First-principles data

ordered MoS0.5Te0.75Se0.75 [#6] by r²SCAN+rVV10 -> a-axis length 5.811 Å, unit-cell edge length b 3.357 Å, c-axis length 13.37 Å, ρ_calc 6.798 g/cm3, average nearest-neighbour interatomic distance 2.518 Å, conventional unit-cell parameter β 90.60 degrees
Cd6HfO8 [Fm-3m], at 2 GPa by LDA (remark: doubtful: the gap is so narrow that the bands may be crossed or inverted) -> calculated Eg (direct) 0.110 eV
Ru2ScAs2 [#139] by OFR2 -> volume per atom 16.6 A^3/atom
Ni2CoWMoSi4 [#5], 8 GPa by r2SCAN -> volume per atom 13.4 A^3/atom
AgNi6Rh [#123] by PBEsol -> magnetic moment per atom 0.55 μB per atom
SnHfSeTe3 [#6] by HSE06 (remark: doubtful: it includes the strain energy of another functional's geometry) -> formation energy -0.64 eV per atom
MgBePbSiAs4 [C2] by r2SCAN -> volume per atom 23.5 A^3/atom
BaNa2SiSe4 [#121] by PBEsol -> volume per atom 27.5 A^3/atom
C2H6Hg2O6S2 [#15], 6 GPa by HSEsol+SOC -> calculated Eg (direct) 4.081 eV, mh* (harmonic average over directions) 1.602 m_0
In3Ni2Ag4Au3 [#156] by SevenNet-l3i5 (machine-learned potential) -> formation energy 0.06 eV per atom
Sn3TiO8 [#71], (001) biaxial strain, ε = -1% by HSE06 -> volume per atom 11.4 A^3/atom
Fe6Al2O [Fm-3m] by PBEsol (remark: doubtful: the cell is unstable against strain in DFT) -> single-crystal elastic constant C11 31.82 GPa, single-crystal elastic constant C12 139.8 GPa, single-crystal elastic constant C44 82.44 GPa